Formula & Case & Theory & Remark & Thermochemical threshold at 0 K [eV] \\
\hline
gas-phase dissociative ionization e⁻ + BCl2(acac) → BCl(acac) + Cl⁺ + 2 e⁻ & acac: acetylacetonato & B2GP-PLYP-D3(BJ)//ωB97X-D3(BJ) & not checked against measurements & 16.22 \\